DFT results

a collision-limit estimate on CCSD(T)//PBE0-D3(BJ) predicts that the gas-phase reaction GeH3F → GeH2F + H (remark: not checked against measurements) has an upper limit of log10 k∞ (k∞ in s⁻¹) at 200 °C of -22.4, an upper limit of log10 k∞ (k∞ in s⁻¹) at 300 °C of -15.5 and an upper limit of log10 k∞ (k∞ in s⁻¹) at 400 °C of -10.6. DLPNO-CCSD(T)/CBS//B3LYP-D4 plus ωB97M-V/SMD solvation with no outer waters gives the aqueous equilibrium [Sb(OH)3] + C2H4O2 ⇌ [Sb(C2H3O2)(OH)2(H2O)] (ligand, in any protonation state: acetate) (remark: not checked against measurements, and ωB97M-V/SMD's mean absolute error on binding constants is 8.1 log units) a logarithmic equilibrium constant log K at 25 °C of -2.7. rev-vdW-DF2 gives adsorbed PCl3 on bare Rh(111) (molecular adsorption, coverage 1.01 nm⁻²) (remark: at best metastable, as a reacted form is lower in r2SCAN+rVV10) a min. d(P–Rh), adsorbate P to surface Rh of 2.13 Å. HSE06 at r²SCAN's lattice predicts that F on C's site next to Ga on Si's site in 4H-SiC in P63mc (4H polytype, charge +2, C1 symmetry) has a length of the shortest F–Si bond at the defect center of 1.857 Å. HISS + one-dimensional multiphonon theory with HSE06 coupling predicts that a substitutional Pt atom in α-germanium (spin magnetic moments of 0 and 1 μB in charge states 0 and -1, respectively) (remark: the spin is unsure; the carrier changes its orbital on the way; from an extrapolated curve; such values missed their lab check badly, and real capture can be far faster) has a direct multiphonon-emission cross section for conduction-band electron capture at 300 K, q = 0 of 5.2e-20 cm². PBEsol predicts that perovskite SrSnO3 ((111) film at -2% biaxial strain, space group P21/c, pseudocubic axes a ≤ b ≤ c) (remark: the same calculation in r2SCAN+rVV10 missed its lab check; r2SCAN+rVV10 missed a lab check of how strain shifts anatase's soft mode) has a soft-mode frequency along the a axis of 146 1/cm, a frequency of the soft mode polarized along b of 228 1/cm, a soft-mode frequency (E ∥ c) of 228 1/cm, a soft-mode fraction of the ionic dielectric tensor component ε_ion,aa of 0.20, a relative weight of the soft mode in the phonon part of the permittivity (E ∥ b) of 0.15 and a soft-mode fraction of the ionic dielectric constant along c of 0.15. rev-vdW-DF2 gives stepped Mo(321) with one Mo atom at a depth of 2.3 Å replaced by Br a z(Br) − z(top atoms of clean surface) of -2.34 Å, a Δr(Br) relative to the lattice site of 0.12 Å, a nearest-neighbor Br–Mo distance of 2.57 Å, a Bader charge of the bromine atom of -0.59 e and a max. host atom displacement of 0.19 Å. RPBE//rev-vdW-DF2 gives the reaction Al(Me-amd)(CH3)* → Al(Me-amd)* + CH3* on Ru(10-11) (Me-amd: N,N'-dimethylacetamidinate) an activation energy (Ea) relative to the adsorbed reactant state of 0.87 eV.